Simulation summary

tetragonal (P42/nmc) Hf0.5Zr0.5O2 with Al on 3.12% of the cation sites and H on 1.56% of the anion sites (stress-free, one quasi-random Zr16Hf15AlO63H cell) was studied in r²SCAN+rVV10 (remark: this method missed its lab check), where its relative energy with respect to the ferroelectric Pca2_1 phase equals 38.4 meV per formula unit.
orthorhombic antipolar HfO$_{2}$ (space group No. 61, Pbca) containing aluminum on 6.25% and vanadium on 6.25% of its cation sites (zero stress, one Hf$_{28}$Al$_{2}$V$_{2}$O$_{64}$ special quasirandom structure (SQS)) was studied in DFT (LDA) (remark: not checked against measurements), where its relative energy with respect to the ferroelectric Pca2_1 phase equals 0.7 meV per formula unit.
Within HSE06 on r²SCAN+rVV10 geometries, antipolar orthorhombic (Pbca) HfO2 with Li on 6.25% of the cation sites and compensating vacancies on 4.69% of the O sites (stress-free, one quasi-random Hf30Li2O61 cell) (remark: not checked against measurements) is found to have a relative energy with respect to the ferroelectric Pca2_1 phase of -2.4 meV per formula unit.
Within r²SCAN+rVV10, monoclinic (P21/c) Hf0.5Zr0.5O2 with La on 6.25% of the cation sites, compensating vacancies on 1.56% of the O sites and uncompensated vacancies on 3.12% of the O sites (stress-free, one quasi-random Hf15Zr15La2O61 cell) (remark: not checked against measurements) is found to have a relative energy with respect to the ferroelectric Pca2_1 phase of -6.9 meV per formula unit.
Within HSE06 on r²SCAN+rVV10 geometries, non-polar orthorhombic (Pbcn) HfO2 with Se on 1.56% of the anion sites (σ = 0, Hf$_{32}$O$_{63}$Se supercell) (remark: not checked against measurements) is found to have a relative energy with respect to the ferroelectric Pca2_1 phase of -28.4 meV per formula unit.
the tetragonal polymorph of Hf$_{0.5}$Zr$_{0.5}$O$_{2}$ (P42/nmc) with 9.38% of its cation sites taken by Sc and 9.38% by P (zero stress, one Hf$_{13}$Zr$_{13}$Sc$_{3}$P$_{3}$O$_{64}$ special quasirandom structure (SQS)) was studied in DFT (LDA) (remark: the same calculation in r2SCAN+rVV10 missed its lab check; the tetragonal cell is distorted, and is tetragonal only on average), where its relative energy with respect to the ferroelectric Pca2_1 phase equals -134.3 meV per formula unit.
Within HSE06 on r²SCAN+rVV10 geometries, the tetragonal polymorph of Hf$_{0.5}$Zr$_{0.5}$O$_{2}$ (P42/nmc) with 6.25% of its cation sites taken by Y and 3.12% by W (zero stress, one Zr$_{15}$Hf$_{14}$Y$_{2}$WO$_{64}$ special quasirandom structure (SQS)) (remark: the same calculation in r2SCAN+rVV10 missed its lab check) is found to have a relative energy with respect to the ferroelectric Pca2_1 phase of 27.9 meV per formula unit.
orthorhombic antipolar ZrO$_{2}$ (space group No. 61, Pbca) containing magnesium on 6.25% and tantalum on 12.5% of its cation sites (zero stress, one Zr$_{26}$Ta$_{4}$Mg$_{2}$O$_{64}$ special quasirandom structure (SQS)) was studied in r²SCAN+rVV10 (remark: not checked against measurements), where its relative energy with respect to the ferroelectric Pca2_1 phase equals -7.6 meV per formula unit.
monoclinic (P21/c) HfO2 with Ba on 6.25% of the cation sites and Nb on 12.5% of the cation sites (stress-free, one quasi-random Hf26Nb4Ba2O64 cell) was studied in DFT (LDA) (remark: not checked against measurements), where its relative energy with respect to the ferroelectric Pca2_1 phase equals -52.8 meV per formula unit.
Within r²SCAN+rVV10, orthorhombic antipolar ZrO$_{2}$ (space group No. 61, Pbca) containing magnesium on 6.25% and tungsten on 6.25% of its cation sites (zero stress, one Zr$_{28}$Mg$_{2}$W$_{2}$O$_{64}$ special quasirandom structure (SQS)) (remark: not checked against measurements) is found to have a relative energy with respect to the ferroelectric Pca2_1 phase of -7.7 meV per formula unit.
Within DFT-r2SCAN, Ge-doped monoclinic Hf$_{0.25}$Zr$_{0.75}$O$_{2}$ (P21/c) with 3.12% of cation sites substituted (zero stress, one Zr$_{24}$Hf$_{7}$GeO$_{64}$ special quasirandom structure (SQS)) (remark: not checked against measurements) is found to have a relative energy with respect to the ferroelectric Pca2_1 phase of -48.9 meV per formula unit.
Mg/Ta co-doped orthorhombic Pbcn Hf$_{0.5}$Zr$_{0.5}$O$_{2}$ with 3.12% Mg and 6.25% Ta on the cation sites (zero stress, one Zr$_{15}$Hf$_{14}$Ta$_{2}$MgO$_{64}$ special quasirandom structure (SQS)) was studied in HSE06 on r²SCAN+rVV10 geometries (remark: not checked against measurements), where its relative energy with respect to the ferroelectric Pca2_1 phase equals 5.8 meV per formula unit.
Within HSE06 on r²SCAN+rVV10 geometries, anion-site Se-doped P21/c monoclinic ZrO$_{2}$ at 1.56% of anion sites (σ = 0, Zr$_{32}$O$_{63}$Se supercell) (remark: not checked against measurements) is found to have a relative energy with respect to the ferroelectric Pca2_1 phase of -65.3 meV per formula unit.
Within r²SCAN+rVV10, charge-compensated Y-doped tetragonal Hf$_{0.25}$Zr$_{0.75}$O$_{2}$ (P42/nmc) with Y on 6.25% of cation sites and vacancies on 1.56% of O sites (zero stress, one Zr$_{23}$Hf$_{7}$Y$_{2}$O$_{63}$ special quasirandom structure (SQS)) (remark: this method missed its lab check) is found to have a relative energy with respect to the ferroelectric Pca2_1 phase of 9.1 meV per formula unit.
Within DFT-PBEsol, nonpolar orthorhombic Pbcn HfO$_{2}$ co-doped with 3.12% Y on the cation sublattice and 1.56% H on the anion sublattice (zero stress, one Hf$_{31}$YO$_{63}$H special quasirandom structure (SQS)) (remark: not checked against measurements) is found to have a relative energy with respect to the ferroelectric Pca2_1 phase of 72.3 meV per formula unit.
Within HSE06 on r²SCAN+rVV10 geometries, orthorhombic antipolar ZrO$_{2}$ (space group No. 61, Pbca) containing yttrium on 6.25% and vanadium on 6.25% of its cation sites (zero stress, one Zr$_{28}$Y$_{2}$V$_{2}$O$_{64}$ special quasirandom structure (SQS)) (remark: not checked against measurements) is found to have a relative energy with respect to the ferroelectric Pca2_1 phase of 28.1 meV per formula unit.
Within HSE06 on r²SCAN+rVV10 geometries, antipolar orthorhombic (Pbca) Hf$_{0.75}$Zr$_{0.25}$O$_{2}$ doped with 12.5 cat.% La, charge-compensated by oxygen vacancies on 3.12% of the O sites (zero stress, one Hf$_{21}$Zr$_{7}$La$_{4}$O$_{62}$ special quasirandom structure (SQS)) (remark: not checked against measurements) is found to have a relative energy with respect to the ferroelectric Pca2_1 phase of 1.2 meV per formula unit.
antipolar orthorhombic (Pbca) HfO2 with Sc on 6.25% of the cation sites and P on 6.25% of the cation sites (stress-free, one quasi-random Hf28Sc2P2O64 cell) was studied in DFT-PBEsol (remark: not checked against measurements), where its relative energy with respect to the ferroelectric Pca2_1 phase equals 13.5 meV per formula unit.
Within DFT (LDA), monoclinic (P21/c) Hf0.5Zr0.5O2 with La on 12.5% of the cation sites and W on 6.25% of the cation sites (stress-free, one quasi-random Hf13Zr13La4W2O64 cell) (remark: not checked against measurements; the monoclinic phase is strongly distorted) is found to have a relative energy with respect to the ferroelectric Pca2_1 phase of -17.1 meV per formula unit.
Within HSE06 on r²SCAN+rVV10 geometries, non-polar orthorhombic (Pbcn) HfO2 with Tm on 6.25% of the cation sites and compensating vacancies on 1.56% of the O sites (stress-free, one quasi-random Hf30Tm2O63 cell) (remark: not checked against measurements) is found to have a relative energy with respect to the ferroelectric Pca2_1 phase of 29.6 meV per formula unit.
Within DFT (LDA), orthorhombic antipolar Hf$_{0.5}$Zr$_{0.5}$O$_{2}$ (space group No. 61, Pbca) containing silicon on 3.12% and cerium on 3.12% of its cation sites (zero stress, one Hf$_{15}$Zr$_{15}$SiCeO$_{64}$ special quasirandom structure (SQS)) (remark: not checked against measurements) is found to have a relative energy with respect to the ferroelectric Pca2_1 phase of 3.1 meV per formula unit.
Within r²SCAN+rVV10, strontium and niobium co-doped Hf$_{0.5}$Zr$_{0.5}$O$_{2}$, monoclinic P21/c polymorph, 6.25% and 12.5% of cation sites respectively (zero stress, one Hf$_{13}$Zr$_{13}$Nb$_{4}$Sr$_{2}$O$_{64}$ special quasirandom structure (SQS)) (remark: not checked against measurements) is found to have a relative energy with respect to the ferroelectric Pca2_1 phase of -49.6 meV per formula unit.
Within r²SCAN+rVV10, yttrium and phosphorus co-doped HfO$_{2}$, monoclinic P21/c polymorph, 3.12% and 3.12% of cation sites respectively (zero stress, one Hf$_{30}$YPO$_{64}$ special quasirandom structure (SQS)) (remark: not checked against measurements) is found to have a relative energy with respect to the ferroelectric Pca2_1 phase of -36.4 meV per formula unit.
antipolar orthorhombic (Pbca) ZrO$_{2}$ doped with 6.25 cat.% Na, charge-compensated by oxygen vacancies on 4.69% of the O sites (zero stress, one Zr$_{30}$Na$_{2}$O$_{61}$ special quasirandom structure (SQS)) was studied in DFT (LDA) (remark: not checked against measurements), where its relative energy with respect to the ferroelectric Pca2_1 phase equals -23.4 meV per formula unit.